First-principles data

PBEsol gives Co3Si5P in P-3m1 (compare: mixture) a DFT energy gap at the PBEsol level of 0.00 eV.